DFT-r2SCAN predicts that LaErS3 (Pnma) (remark: 4f levels left out) has an E_hull of 0.0 meV/atom and a crystal density of 5.65 g cm⁻³.

DFT-HSE06 gives monoclinic MnZnF5 (#15) a size of the largest magnetic moment inside any manganese atomic sphere of 3.28 Bohr magnetons.

r2SCAN+U shifted to the HSE06 gap predicts that tetragonal VRbCs2OF5 (#107) has a zero-frequency electronic refractive index of 1.56, an electronic part of the relative permittivity (ε_el) of 2.44, a refractive index at 589 nm of 1.58, a Δn (long-wavelength limit) of 0.118, a birefringence value (Δn) at λ = 589 nm of 0.129 and a reciprocal dispersive power of 60.

DFT-r2SCAN gives monoclinic AlPt2Ba2 (#15) a shortest Pt–Al distance of 2.57 Å and a shortest Ba–Pt distance of 3.27 Å.

DFT-r2SCAN predicts that rhombohedral Cu3NaTe2 (#166) has an effective mass of electrons in the (001) plane of 0.13 m₀ and an electron effective mass m_e* along the c direction of 0.12 m₀.

DFT-r2SCAN predicts that orthorhombic Ga4Cu (#65) has a volume per atom of 17.1 Å3/atom.

r2SCAN+rVV10 gives hexagonal Ca3AsP2 (#189) an E_f of -1.28 eV per atom.

DFT-r2SCAN predicts that monoclinic PaTh2Ce3N6 (#12) has a shortest Pa–N distance of 2.39 Å, a shortest Th–N distance of 2.54 Å and a shortest Ce–N distance of 2.58 Å.

DFT-r2SCAN predicts that rhombohedral Au2Pt7Ca3 (#166) has a C_abs/V of a small sphere in water (400–700 nm) of 18 μm²/μm³ and a C_abs/V of a small sphere in water (700–1350 nm) of 4.0 μm²/μm³.

DFT-r2SCAN gives Co4RhPd (F-43m) an imaginary part of the dielectric constant due to interband transitions at 0.5 eV of 74, an imaginary part of the dielectric constant due to interband transitions at 0.75 eV of 32, an imaginary part of the dielectric constant due to interband transitions at 1 eV of 29, an imaginary part of the dielectric constant due to interband transitions at 1.25 eV of 25, an imaginary part of the dielectric constant due to interband transitions at 1.5 eV of 24 and an imaginary part of the dielectric constant due to interband transitions at 2 eV of 24.

r2SCAN shifted to the HSE06 gap gives monoclinic Ir2TiHfSb2 (#6) a zero-frequency electronic refractive index of 3.70, an electronic part of the relative permittivity (ε_el) of 13.7, a refractive index at 589 nm of 4.34, a Δn (long-wavelength limit) of 0.009, a birefringence value (Δn) at λ = 589 nm of 0.030 and a direct absorption onset at α = 1 μm⁻¹ of 2.38 eV.

DFT-r2SCAN predicts that tetragonal Zn2Au (#139) has a principal EFG component V_zz at the Zn site of -2.98 ×10²¹ V/m², an asymmetry parameter η of the Zn EFG tensor of 0.00, a Zn quadrupolar coupling constant C_Q (absolute value) of 8.79 MHz and a frequency of the uppermost Zn NQR line of 2.64 MHz.

DFT-r2SCAN predicts that tetragonal Au12Sr (#139) has a volume per atom of 19.4 Å3/atom.

r2SCAN+U predicts that monoclinic PdCu2AgF8 (#12) has a mean Bader charge on silver atoms of 1.24 e, a mean Bader charge on copper atoms of 1.44 e, a mean Bader charge on palladium atoms of 1.40 e and a mean Bader charge on fluorine atoms of -0.69 e.

DFT-r2SCAN predicts that orthorhombic In4Rh2LaCa (#38) has an imaginary part of the dielectric constant due to interband transitions at 3 eV of 15 and an imaginary part of the dielectric constant due to interband transitions at 5 eV of 7.7.

DFT-r2SCAN gives monoclinic triiron aluminide (#10) a C_abs/V of a small sphere in water (400–700 nm) of 17 μm²/μm³ and a C_abs/V of a small sphere in water (700–1350 nm) of 5.4 μm²/μm³.